* orthorhombic LaN$_{2}$NpTe (space group Cmcm): r2SCAN effective density of states in the valence band at 300 K 1.3e+20 cm^-3, energy separation to the next valence band of the same spin 0.02 eV, absolute energy difference between the majority- and minority-spin VBMs 0.19 eV
* orthorhombic CeDyS$_{3}$ (space group Pnma): r2SCAN effective density of states in the valence band at 300 K 7e+20 cm^-3, energy separation to the next valence band of the same spin 0.00 eV, absolute energy difference between the majority- and minority-spin VBMs 1.06 eV
* graftonite-type Mn3(PO4)2 (space group P21/c): r²SCAN+U effective density of states in the valence band at 300 K 2.4e+20 cm^-3, energy separation to the next valence band of the same spin 0.00 eV, absolute energy difference between the majority- and minority-spin VBMs 0.24 eV
* C22H24CuN14O6 (space group P-1): r²SCAN+rVV10 effective density of states in the valence band at 300 K 8.7e+20 cm^-3, energy separation to the next valence band of the same spin 0.42 eV, absolute energy difference between the majority- and minority-spin VBMs 0.41 eV
* Ce2Np2N7 (space group Fd-3m): r2SCAN effective density of states in the valence band at 300 K 3.5e+20 cm^-3, energy separation to the next valence band of the same spin 0.00 eV, absolute energy difference between the majority- and minority-spin VBMs 0.06 eV
* monoclinic CeNa$_{2}$ScSe$_{4}$ (space group P2/m): r²SCAN+rVV10 effective density of states in the valence band at 300 K 1.3e+21 cm^-3, energy separation to the next valence band of the same spin 1.48 eV, absolute energy difference between the majority- and minority-spin VBMs 1.50 eV
* Li3Mn4O8 (space group C2/m): r²SCAN+U effective density of states in the valence band at 300 K 1.8e+20 cm^-3, energy separation to the next valence band of the same spin 0.06 eV, absolute energy difference between the majority- and minority-spin VBMs 0.16 eV
* monoclinic La$_{2}$N$_{6}$PuSr$_{3}$ (space group C2/m): r2SCAN effective density of states in the valence band at 300 K 2.9e+19 cm^-3, energy separation to the next valence band of the same spin 0.63 eV, absolute energy difference between the majority- and minority-spin VBMs 0.72 eV
* Cs4SrPu3O12 (space group Im-3m): r2SCAN effective density of states in the valence band at 300 K 3.6e+19 cm^-3, energy separation to the next valence band of the same spin 0.25 eV, absolute energy difference between the majority- and minority-spin VBMs 1.05 eV
* Cs3CoCl5 (space group I4/mcm): r²SCAN+U+rVV10 effective density of states in the valence band at 300 K 2.7e+20 cm^-3, energy separation to the next valence band of the same spin 0.00 eV, absolute energy difference between the majority- and minority-spin VBMs 0.06 eV
* CsPbPdCl6 (space group C2): r²SCAN+rVV10 effective density of states in the valence band at 300 K 9.7e+20 cm^-3, energy separation to the next valence band of the same spin 0.36 eV, absolute energy difference between the majority- and minority-spin VBMs 0.33 eV
* triclinic Mn$_{2}$O$_{4}$V (space group P1): r²SCAN+U effective density of states in the valence band at 300 K 1.2e+20 cm^-3, energy separation to the next valence band of the same spin 0.02 eV, absolute energy difference between the majority- and minority-spin VBMs 1.18 eV